Relaxed structures from a DFT study of Sb on As's site at the As core of the 30° Shockley partial in GaAs (F-43m)

They can include metastable forms and reference structures, such as a clean host or a free molecule. Learned potentials proposed many of the starting structures, and made any amorphous part.

The defect in the dipole's cell (As287Ga288Sb, charge -2), relaxed in r2SCAN:
576
Lattice="21.4436 -19.6645 0.9696 20.3312 19.6645 -0.8532 0 0 16.0337" pbc="T T T"
As 12.491 9.403 -0.358
Ga 28.729 10.23 -0.283
As 17.198 6.132 -0.183
As 24.154 6.124 -0.151
Ga 26.46 6.941 -0.204
As 19.49 9.396 -0.161
As 26.43 9.39 -0.207
Ga 14.826 10.212 -0.232
Ga 21.807 10.211 -0.154
As 14.85 12.674 -0.203
Ga 17.261 3.678 -0.119
Ga 24.22 3.673 -0.098
Ga 19.516 6.942 -0.15
As 21.807 12.664 -0.117
Ga 17.182 13.486 -0.129
Ga 24.12 13.484 -0.142
As 24.145 15.936 -0.065
As 17.239 15.941 -0.042
Ga 19.569 16.775 -0.013
As 12.98 -0.451 0.127
Ga 15.226 0.403 0.052
Ga 26.858 -2.858 0.237
Ga 12.987 -2.919 0.268
As 29.293 -6.936 0.405
As 31.639 -3.584 0.396
Ga 10.745 -6.315 0.465
Ga 31.621 -6.067 0.497
As 10.761 -3.914 0.477
As 8.398 -7.005 0.602
Ga 6.119 -2.894 0.739
Ga 33.996 -2.806 0.863
As 6.132 -0.426 0.964
Ga 3.892 0.427 1.007
As 41.18 -0.425 1.106
Ga 38.905 0.413 1.163
As 4.215 2.878 1.227
As 34.156 -0.364 1.281
Ga 6.583 3.676 1.327
As 6.636 6.14 1.399
Ga 34.488 3.747 1.509
As 34.528 6.187 1.538
Ga 8.986 6.92 1.567
Ga 11.326 10.252 1.62
As 11.426 2.791 1.693
As 32.187 2.997 1.677
As 13.688 6.122 1.722
Ga 29.909 6.997 1.673
As 29.897 9.432 1.695
Ga 13.742 3.659 1.797
As 27.623 6.135 1.792
Ga 16.014 6.941 1.805
As 15.999 9.399 1.786
As 22.966 9.393 1.845
Ga 18.324 10.212 1.84
Ga 25.276 10.21 1.807
As 25.271 12.658 1.841
As 9.583 -0.637 1.924
As 18.444 2.858 1.907
As 25.382 2.856 1.911
Ga 20.75 3.674 1.918
Ga 27.678 3.681 1.852
As 20.685 6.127 1.862
Ga 22.996 6.942 1.854
As 18.335 12.667 1.877
Ga 20.656 13.487 1.898
As 30.038 -0.407 1.955
Ga 25.519 0.404 2.011
As 20.698 15.94 1.98
Ga 23.015 16.775 1.965
As 16.341 -0.422 2.082
As 23.221 -0.42 2.05
Ga 11.788 0.371 2.094
Ga 18.615 0.408 2.053
As 18.721 -16.788 2.214
Ga 21.037 -15.958 2.187
As 21.046 -3.686 2.189
Ga 16.423 -2.876 2.199
Ga 23.356 -2.871 2.193
As 21.105 -13.502 2.258
Ga 16.5 -12.67 2.313
Ga 23.428 -12.685 2.274
As 16.505 -10.221 2.334
As 23.45 -10.228 2.296
Ga 18.813 -9.406 2.291
Ga 25.777 -9.418 2.347
As 18.792 -6.954 2.271
As 25.767 -6.959 2.313
Ga 14.171 -6.167 2.332
Ga 21.102 -6.139 2.258
As 14.138 -3.717 2.276
As 28.049 -3.679 2.286
Ga 30.369 -2.82 2.322
Ga 11.894 -9.476 2.449
Ga 28.092 -6.136 2.382
Ga 9.586 -3.039 2.444
Ga 32.165 0.657 2.378
As 30.449 -10.263 2.489
As 11.895 -7.053 2.461
As 32.79 -6.934 2.537
Ga 7.245 -6.185 2.626
As 7.257 -3.747 2.697
Ga 35.131 -6.15 2.759
As 35.184 -3.692 2.846
Ga 37.54 -2.891 2.943
Ga 7.488 0.354 2.928
As 2.764 -0.426 2.982
Ga 0.502 0.42 3.038
As 37.775 -0.438 3.155
Ga 35.497 0.365 3.25
As 7.806 2.8 3.309
As 35.612 2.853 3.464
Ga 10.184 3.567 3.638
As 10.166 6.062 3.598
Ga 33.382 6.992 3.565
As 12.493 9.404 3.65
Ga 31.083 3.851 3.692
As 31.051 6.265 3.682
Ga 12.49 6.926 3.701
Ga 28.74 10.234 3.72
As 14.944 2.85 3.841
As 28.841 2.864 3.844
As 17.196 6.129 3.825
Ga 26.466 6.954 3.802
As 19.492 9.396 3.846
As 26.436 9.402 3.8
Ga 14.824 10.219 3.778
As 14.844 12.683 3.808
As 21.919 2.855 3.935
Ga 17.256 3.674 3.889
Ga 24.219 3.674 3.91
As 24.161 6.127 3.856
Ga 19.514 6.942 3.858
Ga 21.809 10.214 3.854
As 21.815 12.667 3.888
Ga 17.177 13.488 3.886
Ga 24.13 13.492 3.861
As 24.169 15.942 3.933
Ga 15.143 0.4 4.049
Ga 22.061 0.403 4.046
Ga 28.911 0.383 3.981
As 17.229 15.943 3.979
Ga 19.559 16.775 4.003
As 12.876 -0.439 4.138
As 19.77 -0.415 4.07
As 26.628 -0.421 4.058
As 22.175 -16.784 4.184
Ga 17.574 -15.964 4.237
Ga 24.514 -15.958 4.207
As 17.579 -3.689 4.214
As 24.531 -3.692 4.222
Ga 19.877 -2.868 4.183
As 17.64 -13.506 4.302
As 24.584 -13.5 4.281
Ga 19.951 -12.685 4.271
As 19.967 -10.228 4.294
Ga 15.35 -9.407 4.349
Ga 22.284 -9.412 4.296
As 15.33 -6.961 4.336
As 22.267 -6.957 4.273
Ga 17.631 -6.139 4.276
Ga 24.587 -6.146 4.3
Ga 12.959 -2.896 4.264
Ga 26.847 -2.865 4.255
Ga 26.924 -12.701 4.365
As 13.052 -10.241 4.444
As 26.952 -10.233 4.366
As 29.296 -6.937 4.412
Ga 10.721 -6.212 4.449
As 31.654 -3.584 4.401
Ga 29.286 -9.414 4.467
Ga 31.626 -6.068 4.503
As 10.703 -3.787 4.458
As 8.402 -6.992 4.606
Ga 6.146 -2.868 4.739
Ga 34.034 -2.846 4.857
As 6.263 -0.419 4.921
Ga 32.249 0.652 4.861
Ga 3.994 0.408 4.954
As 41.134 -0.425 5.146
Ga 38.853 0.412 5.213
As 4.24 2.865 5.223
As 34.368 -0.432 5.28
Ga 6.622 3.619 5.321
As 6.653 6.102 5.394
Ga 34.509 3.751 5.487
As 34.538 6.189 5.546
As 32.225 2.976 5.64
Ga 8.991 6.913 5.568
Ga 11.326 10.25 5.627
As 9.438 -0.583 5.703
As 11.42 2.779 5.71
As 13.687 6.12 5.731
Ga 29.905 7.016 5.712
As 29.893 9.451 5.717
Ga 13.725 3.654 5.808
Ga 27.671 3.69 5.83
As 27.62 6.145 5.801
Ga 16.011 6.94 5.812
As 16.001 9.399 5.792
Ga 18.326 10.211 5.847
Ga 25.277 10.216 5.815
As 25.273 12.663 5.848
As 30.239 -0.351 5.95
As 18.438 2.858 5.916
As 25.377 2.859 5.921
Ga 20.746 3.673 5.927
As 20.684 6.126 5.869
Ga 22.996 6.942 5.86
As 22.967 9.394 5.853
As 18.343 12.666 5.882
Ga 20.664 13.489 5.902
Ga 25.484 0.405 6.048
As 20.715 15.942 5.982
Ga 23.036 16.78 5.961
As 16.3 -0.416 6.074
As 23.198 -0.421 6.076
Ga 11.61 0.324 6.11
Ga 18.587 0.407 6.052
As 18.71 -16.788 6.228
Ga 21.03 -15.959 6.199
As 21.041 -3.687 6.203
Ga 16.402 -2.869 6.205
Ga 23.35 -2.872 6.205
As 21.102 -13.502 6.268
Ga 16.505 -12.664 6.32
Ga 23.426 -12.683 6.284
As 16.506 -10.216 6.346
As 23.452 -10.224 6.304
Ga 18.814 -9.403 6.303
As 18.79 -6.952 6.285
As 25.776 -6.951 6.319
Ga 14.159 -6.144 6.34
Ga 21.1 -6.139 6.27
As 14.113 -3.696 6.28
As 28.074 -3.66 6.29
Ga 30.398 -2.784 6.321
Ga 25.78 -9.412 6.354
As 11.868 -6.997 6.449
Ga 28.104 -6.123 6.387
As 30.45 -10.269 6.495
Ga 11.881 -9.431 6.453
As 32.787 -6.936 6.548
Ga 9.545 -2.868 6.46
Ga 7.245 -6.167 6.631
As 7.259 -3.735 6.706
Ga 35.126 -6.149 6.779
As 35.169 -3.69 6.882
As 2.832 -0.42 6.947
Ga 37.521 -2.88 6.963
Ga 7.61 0.319 7.008
Ga 0.56 0.417 7.02
As 37.69 -0.42 7.21
Ga 35.401 0.443 7.339
As 7.807 2.795 7.342
As 35.596 2.9 7.484
Ga 10.171 3.58 7.635
As 10.167 6.071 7.607
Ga 33.376 6.992 7.568
Ga 31.084 3.733 7.677
As 31.071 6.184 7.678
Ga 12.491 6.931 7.707
As 12.496 9.407 7.658
Ga 28.731 10.256 7.729
As 14.936 2.852 7.849
As 28.813 2.888 7.841
As 17.194 6.13 7.833
Ga 26.461 6.952 7.813
As 26.434 9.403 7.809
Ga 14.828 10.216 7.785
As 14.854 12.676 7.813
Ga 28.997 0.443 7.914
As 21.916 2.855 7.945
Ga 17.247 3.674 7.898
Ga 24.219 3.677 7.919
As 24.156 6.129 7.866
Ga 19.513 6.942 7.866
As 19.492 9.397 7.855
Ga 21.809 10.215 7.861
As 21.815 12.669 7.897
Ga 17.186 13.487 7.888
Ga 24.129 13.496 7.867
As 24.165 15.946 7.944
As 26.7 -0.409 8.034
As 17.247 15.942 7.975
Ga 19.579 16.775 8.004
As 12.835 -0.428 8.133
As 19.735 -0.415 8.08
Ga 15.106 0.399 8.051
Ga 22.03 0.402 8.062
As 22.191 -16.785 8.184
Ga 24.53 -15.963 8.199
As 17.561 -3.684 8.222
As 24.541 -3.684 8.226
Ga 19.863 -2.867 8.192
Ga 17.576 -15.959 8.251
As 17.639 -13.501 8.312
As 24.591 -13.504 8.282
Ga 19.952 -12.683 8.28
As 19.971 -10.226 8.302
Ga 22.287 -9.41 8.304
As 15.315 -6.955 8.343
As 22.273 -6.954 8.279
Ga 17.619 -6.136 8.285
Ga 24.593 -6.14 8.305
Ga 12.935 -2.876 8.278
Ga 26.86 -2.857 8.255
Ga 26.933 -12.71 8.353
As 13.036 -10.228 8.444
As 26.955 -10.24 8.366
Ga 15.34 -9.404 8.357
As 29.294 -6.939 8.42
As 31.64 -3.586 8.413
Ga 29.286 -9.415 8.471
Ga 10.706 -6.167 8.452
Ga 31.621 -6.068 8.513
As 10.67 -3.742 8.452
As 8.397 -6.976 8.613
Ga 6.143 -2.869 8.746
Ga 33.996 -2.808 8.881
As 6.257 -0.414 8.94
Ga 3.992 0.414 8.961
As 41.192 -0.426 9.13
Ga 38.914 0.412 9.186
As 4.238 2.872 9.23
As 34.154 -0.366 9.301
Ga 6.612 3.652 9.314
As 6.648 6.126 9.401
Ga 34.488 3.747 9.525
As 34.529 6.188 9.553
Ga 8.99 6.923 9.572
Ga 11.328 10.253 9.635
As 11.416 2.792 9.712
As 32.188 2.997 9.693
As 13.687 6.124 9.739
Ga 29.91 7.008 9.687
As 29.893 9.445 9.707
As 9.43 -0.559 9.83
Ga 13.722 3.66 9.816
As 27.624 6.141 9.807
Ga 16.012 6.942 9.822
As 16.001 9.401 9.802
Ga 25.274 10.214 9.823
As 18.432 2.857 9.923
As 25.383 2.859 9.927
Ga 20.741 3.671 9.935
Ga 27.679 3.685 9.867
As 20.681 6.124 9.878
Ga 22.992 6.941 9.87
As 22.965 9.393 9.861
Ga 18.325 10.214 9.856
As 18.341 12.671 9.893
As 25.269 12.662 9.857
Ga 20.663 13.491 9.911
As 30.04 -0.408 9.971
Ga 25.52 0.405 10.026
As 20.714 15.946 9.997
Ga 23.037 16.781 9.973
As 16.26 -0.414 10.09
As 23.222 -0.419 10.064
Ga 11.607 0.346 10.121
Ga 18.557 0.405 10.066
As 18.726 -16.789 10.23
Ga 21.042 -15.96 10.199
As 21.045 -3.686 10.204
Ga 16.387 -2.865 10.217
Ga 23.355 -2.871 10.208
As 21.108 -13.504 10.273
Ga 16.5 -12.668 10.329
Ga 23.431 -12.687 10.286
As 16.505 -10.219 10.348
As 23.452 -10.229 10.31
Ga 18.814 -9.405 10.308
As 18.791 -6.953 10.286
As 25.769 -6.959 10.325
Ga 21.102 -6.139 10.274
As 14.094 -3.689 10.291
As 28.051 -3.68 10.302
Ga 30.37 -2.821 10.338
Ga 25.778 -9.417 10.354
Ga 14.148 -6.138 10.351
Ga 28.094 -6.137 10.397
Ga 32.164 0.657 10.395
As 30.451 -10.26 10.503
Ga 11.873 -9.412 10.458
As 11.849 -6.969 10.457
Ga 9.527 -2.862 10.473
As 32.792 -6.933 10.554
Ga 7.241 -6.176 10.642
As 7.254 -3.744 10.713
Ga 35.133 -6.149 10.776
As 35.187 -3.692 10.863
Ga 37.544 -2.891 10.958
As 2.838 -0.417 10.966
Ga 0.555 0.416 11.043
Ga 7.556 0.382 10.981
As 37.777 -0.438 11.173
Ga 35.499 0.364 11.267
As 7.783 2.835 11.345
As 35.615 2.852 11.478
Ga 10.16 3.592 11.626
As 10.164 6.08 11.617
Ga 33.378 7.003 11.569
Ga 31.083 3.853 11.707
As 31.05 6.268 11.695
Ga 12.492 6.933 11.715
As 12.495 9.41 11.668
Ga 28.739 10.229 11.736
As 17.191 6.126 11.842
Ga 26.465 6.953 11.818
As 26.433 9.401 11.816
Ga 14.827 10.222 11.794
As 14.847 12.685 11.825
As 14.931 2.849 11.858
As 21.917 2.853 11.949
As 28.841 2.865 11.858
Ga 17.248 3.669 11.908
Ga 24.218 3.672 11.925
As 24.159 6.126 11.872
Ga 19.51 6.939 11.875
As 19.49 9.394 11.862
Ga 21.807 10.213 11.87
As 21.815 12.668 11.906
Ga 17.18 13.49 11.901
Ga 24.129 13.491 11.878
Ga 28.912 0.384 11.996
As 17.234 15.946 11.995
As 24.168 15.946 11.959
Ga 19.566 16.777 12.015
As 19.758 -0.417 12.066
As 26.629 -0.421 12.072
Ga 15.079 0.397 12.085
Ga 22.053 0.402 12.053
As 22.186 -16.785 12.195
Ga 24.522 -15.961 12.203
As 17.571 -3.688 12.218
As 24.533 -3.694 12.236
Ga 19.871 -2.868 12.194
As 12.785 -0.439 12.168
Ga 17.577 -15.966 12.251
As 17.642 -13.507 12.315
As 24.589 -13.501 12.291
Ga 19.954 -12.686 12.284
As 19.97 -10.23 12.308
Ga 22.286 -9.413 12.31
As 15.324 -6.959 12.34
As 22.269 -6.959 12.287
Ga 17.627 -6.138 12.287
Ga 24.589 -6.148 12.314
Ga 12.937 -2.887 12.309
Ga 26.849 -2.866 12.27
Ga 26.924 -12.688 12.354
As 13.045 -10.226 12.435
As 26.952 -10.224 12.373
Ga 15.348 -9.405 12.359
As 29.298 -6.935 12.428
As 31.655 -3.583 12.418
Ga 29.287 -9.411 12.48
Ga 10.69 -6.163 12.48
Ga 31.627 -6.067 12.519
As 10.649 -3.715 12.48
As 8.39 -6.996 12.623
Ga 6.156 -2.899 12.758
Ga 34.035 -2.845 12.873
As 6.291 -0.429 12.923
Ga 32.247 0.653 12.877
Ga 4.011 0.419 12.975
As 41.157 -0.422 13.147
Ga 38.868 0.413 13.222
As 4.233 2.879 13.238
As 34.366 -0.432 13.295
Ga 6.584 3.702 13.308
As 6.639 6.159 13.404
Ga 34.509 3.753 13.498
As 34.536 6.191 13.549
Ga 8.988 6.927 13.583
Ga 11.327 10.255 13.645
As 11.409 2.818 13.722
As 32.225 2.978 13.655
Ga 29.905 7.01 13.728
As 29.893 9.443 13.732
Ga 13.735 3.666 13.827
Ga 27.67 3.687 13.845
As 13.687 6.128 13.751
As 27.618 6.141 13.816
Ga 16.014 6.943 13.831
As 16 9.401 13.809
Ga 25.267 10.195 13.834
As 18.44 2.855 13.93
As 25.376 2.857 13.935
Ga 20.747 3.67 13.943
As 20.681 6.122 13.886
Ga 22.992 6.935 13.876
As 22.958 9.384 13.87
Ga 18.326 10.211 13.864
As 25.25 12.638 13.871
As 18.342 12.667 13.899
Ga 20.663 13.489 13.919
As 30.238 -0.35 13.966
As 20.711 15.944 14.001
Ga 23.03 16.782 13.982
As 16.317 -0.423 14.071
As 23.197 -0.424 14.083
Ga 18.6 0.404 14.055
Ga 25.483 0.403 14.06
As 18.715 -16.788 14.242
Ga 21.036 -15.96 14.211
As 21.042 -3.689 14.212
Ga 16.413 -2.875 14.218
Ga 23.351 -2.874 14.218
Ga 11.728 0.417 14.209
As 21.105 -13.503 14.283
Ga 16.506 -12.666 14.332
Ga 23.429 -12.684 14.296
As 23.453 -10.225 14.319
Ga 18.815 -9.406 14.315
As 18.791 -6.955 14.293
As 25.777 -6.951 14.335
Ga 21.101 -6.141 14.282
As 14.127 -3.716 14.288
As 28.074 -3.66 14.307
Ga 30.398 -2.783 14.337
As 16.507 -10.219 14.354
Ga 25.781 -9.412 14.368
As 11.872 -7.015 14.442
Ga 14.165 -6.164 14.353
Ga 28.104 -6.122 14.404
As 30.45 -10.258 14.514
Ga 11.883 -9.448 14.453
As 32.788 -6.932 14.565
Ga 9.541 -3.125 14.592
Ga 7.222 -6.226 14.654
As 7.216 -3.798 14.739
Ga 35.127 -6.147 14.795
As 35.17 -3.688 14.897
Ga 37.521 -2.878 14.977
As 2.837 -0.415 14.967
Ga 0.559 0.417 15.032
Ga 7.195 0.483 15.024
Sb 9.513 -0.599 15.243
As 37.693 -0.418 15.216
Ga 35.402 0.446 15.35
As 7.725 2.881 15.341
As 35.595 2.904 15.498
As 10.152 6.068 15.628
Ga 33.379 6.979 15.577
Ga 10.149 3.576 15.656
Ga 31.083 3.73 15.693
As 31.071 6.179 15.695
Ga 12.485 6.925 15.727
Ga 28.995 0.441 15.93
As 14.953 2.848 15.865
As 28.811 2.885 15.857
As 26.696 -0.41 16.05
As 21.919 2.852 15.96
As 19.752 -0.418 16.085
Ga 22.042 0.4 16.072
As 22.185 -16.785 16.203
Ga 24.519 -15.959 16.22
As 17.576 -3.693 16.23
As 24.54 -3.686 16.243
Ga 19.875 -2.87 16.205
Ga 17.576 -15.958 16.266
As 17.639 -13.5 16.327
As 24.587 -13.501 16.301
Ga 19.952 -12.683 16.295
As 19.97 -10.226 16.317
Ga 22.287 -9.411 16.32
As 22.272 -6.955 16.295
Ga 17.628 -6.144 16.297
Ga 24.592 -6.142 16.322
Ga 26.924 -12.696 16.378
As 13.042 -10.246 16.447
As 26.951 -10.23 16.389
Ga 15.345 -9.418 16.369
As 15.326 -6.97 16.352
Ga 29.285 -9.412 16.491
